* Al<sub>5</sub>Ir<sub>4</sub>Rh (space group P4/mmm), (110) slab, 8.5 Å thin film: rMS-RPBEl (remark: doubtful: it includes the strain energy of another functional's geometry) surface energy σ 2.15 J/m²
* Rh<sub>8</sub>V (space group I4/mmm), (100) slab, 8.0 Å thin film: MS1 (remark: doubtful: it includes the strain energy of another functional's geometry) surface energy σ 2.72 J/m²
* Mn3Ga2Al (space group Cmmm), (100) surface, 5.7 Å film: PET-OMat-S (machine-learned potential) surface energy σ 1.48 J/m²
* HgPb<sub>2</sub>Sr<sub>4</sub> (space group R-3m), (0001) slab, 9.2 Å thin film: rev-vdW-DF2 (remark: doubtful: it includes the strain energy of another functional's geometry) surface energy σ 0.41 J/m²
* PtTeY<sub>2</sub> (space group R3m), (11-20) slab, 10.3 Å thin film: DFT (PBEsol) surface energy σ 1.11 J/m²
* AgBr<sub>2</sub>I (space group C2/m), (100) slab, 11.0 Å thin film: LDA (VWN) (remark: doubtful: it includes the strain energy of another functional's geometry) surface energy σ 0.17 J/m²
* Heusler ZrNi2Ga (space group Fm-3m), (110) surface, 4.3 Å film: hybrid DFT (HSE06) (remark: doubtful: it includes the strain energy of another functional's geometry) surface energy σ 1.68 J/m²
* CoSn (space group P6<sub>3</sub>/mmc), (10-10) slab, 10.0 Å thin film: hybrid DFT (HSE06) (remark: doubtful: it includes the strain energy of another functional's geometry) surface energy σ 1.42 J/m²
* La<sub>3</sub>P<sub>2</sub> (space group R-3m), (11-20) slab, 4.1 Å thin film: r²SCAN+SOC (remark: doubtful: it includes the strain energy of another functional's geometry) surface energy σ 0.93 J/m²
* RbCuO2 (space group Cmcm), (100) surface, 9.7 Å film: DFT-LDA (remark: doubtful: it includes the strain energy of another functional's geometry) surface energy σ 0.30 J/m²
* AsGePZn (space group Cc), (010) slab, 15.7 Å thin film: r²SCAN+D3(BJ) surface energy σ 0.96 J/m²
* Bi<sub>2</sub>O<sub>6</sub>Zn (space group P-31m), (11-20) slab, 10.9 Å thin film: hybrid DFT (HSE06) surface energy σ 0.82 J/m²
* LaCuAlSi2 (space group I-4m2), (100) surface, 4.1 Å film: hybrid DFT (HSE06) (remark: doubtful: it includes the strain energy of another functional's geometry) surface energy σ 1.23 J/m²
* ordered In<sub>0.5</sub>Al<sub>0.5</sub>P<sub>0.25</sub>Sb<sub>0.75</sub> (space group Cm), (010) slab, 4.4 Å thin film: DFT (r2SCAN) surface energy σ 0.47 J/m²
* GePtSn (space group F-43m), (110) slab, 4.4 Å thin film: optB88-vdW surface energy σ 0.71 J/m²
* B<sub>2</sub>NP (space group Pmc2<sub>1</sub>), (110) slab, 10.0 Å thin film: DFT (PBEsol) surface energy σ 0.59 J/m²
* ScPtIn2 (space group I4/mmm), (100) surface, 6.7 Å film: r²SCAN+SOC (remark: doubtful: it includes the strain energy of another functional's geometry) surface energy σ 0.99 J/m²
* N<sub>3</sub>Ti<sub>2</sub>V (space group P2<sub>1</sub>/m), (010) slab, 4.4 Å thin film: optB88-vdW (remark: doubtful: it includes the strain energy of another functional's geometry) surface energy σ 3.00 J/m²
* PdPtSc<sub>2</sub> (space group Fm-3m), (110) slab, 13.8 Å thin film: SevenNet-l3i5 (machine-learned potential) surface energy σ 0.81 J/m²
* D03 Ta<sub>3</sub>W (space group Fm-3m), (110) slab, 4.6 Å thin film: DFT (PBEsol) surface energy σ 2.84 J/m²
* AlTi<sub>2</sub> (space group Pnma), (010) slab, 9.0 Å thin film: HSEsol (remark: doubtful: it includes the strain energy of another functional's geometry) surface energy σ 2.31 J/m²
* Co<sub>2</sub>NiV (space group R-3m), (0001) slab, 6.0 Å thin film: MACE-MPA-0 (machine-learned potential) surface energy σ 2.50 J/m²
* Al<sub>3</sub>Cu<sub>2</sub>NiZr<sub>3</sub> (space group P-62m), (10-10) slab, 5.6 Å thin film: DFT-LDA (remark: doubtful: it includes the strain energy of another functional's geometry) surface energy σ 2.31 J/m²
* H<sub>6</sub>IrLiRb<sub>2</sub> (space group P-3m1), (11-20) slab, 11.8 Å thin film: DFT-LDA (remark: doubtful: it includes the strain energy of another functional's geometry) surface energy σ 0.38 J/m²